[GGA-PBEsol] K₂VFCl₄ (P4/mmm, #123): calculated energy gap = 0.00 eV
[r²SCAN] ordered In₀.₆Al₀.₄Sb₀.₆As₀.₄ (Cm, #8), at 1 gigapascals: calculated energy gap = 0.60 eV
[r²SCAN] Cu₂SnTe₃ (Cc, #9), ε_[001] = -2%, uniaxial: calculated energy gap = 0.00 eV
[LDA (VWN)] CaY₂O₄ (Fd3̄m, #227): calculated energy gap = 4.11 eV
[GW (G0W0@PBEsol)] RbLaO₂ (R3̄m, #166): calculated energy gap = 4.79 eV
[optB88-vdW] A15 Nb₃Au, ε_[001] = +1.5%, uniaxial: calculated energy gap = 0.00 eV [experiment: unstrained Nb3Au (A15, Pm-3n): band gap = 0 eV (a metal, no gap)]
[r2SCANh] SrO₂ (I4/mmm, #139), ε_[100] = -2%, uniaxial: calculated energy gap = 4.31 eV
[HSE] CaCe₃Se₄ (Cmmm, #65): calculated energy gap = 0.00 eV
[evGW0@PBEsol] ordered In₀.₈₇₅Ga₀.₁₂₅Se₀.₅S₀.₅ (P3m1, #156): calculated energy gap = 1.40 eV
[GGA-PBEsol] YCoAlGa (Cmc2₁, #36): calculated energy gap = 0.00 eV
[HSE] ordered Hf₀.₅Zr₀.₅IrCoCd (P4̄m2, #115), lattice fixed to that of HfZrIr₂Co₂In₂: calculated energy gap = 0.00 eV
[LAK] Pb₄CdTe₅ (I4/mmm, #139), (001) in-plane biaxial strain of +2%: calculated energy gap = 0.60 eV
[AM05] LiAgAlInS₄ (I4̄, #82), applied [001]–[100] shear of +2.25%: calculated energy gap = 1.89 eV
[GGA-PBEsol] CoPtPd₆Si₈ (Pm, #6): calculated energy gap = 0.00 eV
[mBJ] LaGaN2 (P3121): calculated energy gap = 3.36 eV
[HSE] Na3VSSe3 (R3m): calculated energy gap = 2.66 eV
[HSE] ZnLuAlSe4 (I-4), at 1 GPa: calculated energy gap = 2.85 eV
[HSE06@PBE] ordered Ba₀.₅Sr₀.₅ZrO₃ (Pmma, #51), 67% unlike-species pairs, Pmma ordering: calculated energy gap = 5.27 eV
[BEEF-vdW] La₄Ni₈AgPdSb₆ (I4̄2m, #121): calculated energy gap = 0.00 eV
[rev-vdW-DF2] In₄Sb₂Se₉ (Cm, #8), lattice fixed to that of Bi₄Sb₂Se₉ (remark: doubtful: the gap is so narrow that the bands may be crossed or inverted): calculated energy gap = 0.03 eV
[SOGGA] TaRuCoGa (P4/nmm): calculated energy gap = 0.00 eV
[TASK] ordered Zr₀.₂₅Ti₀.₇₅Te₂ (R3̄m, #166): calculated energy gap = 0.00 eV
[rSCAN] Nb₆C₅N (P3̄1m, #162), (0001) in-plane biaxial strain of -1.5%: calculated energy gap = 0.00 eV
[LAK] SnO (P6̄2m, #189): calculated energy gap = 0.00 eV [experiment: SnO (P4/nmm): band gap = 0.7 eV (indirect, approximate)]
[r2SCAN0] SnGe3Se3Te (Amm2), +1% biaxial strain in the (100) plane: calculated energy gap = 1.10 eV
[GGA-PBEsol] ordered Sr₀.₅Ca₀.₅Y₂O₄ (F4̄3m, #216): calculated energy gap = 4.03 eV
[HSE] Cd3Hg3Se5Te (C2/m): calculated energy gap = 0.00 eV
[GGA-PBEsol] Ba5Bi2O2 (P4/mmm) (remark: doubtful: the gap is so narrow that the bands may be crossed or inverted): calculated energy gap = 0.11 eV
[LMBJ] ScBiO₄ (Cmmm, #65), at 4 gigapascals: calculated energy gap = 2.15 eV
[HISS] Sc₂Mg₃Ge (Pm, #6): calculated energy gap = 0.00 eV
[HSEsol] UMo₂ (Cmcm, #63): calculated energy gap = 0.00 eV
[optPBE-vdW] ordered BaMnRhAs₁.₅P₀.₅ (C2, #5), at 3 gigapascals: calculated energy gap = 0.00 eV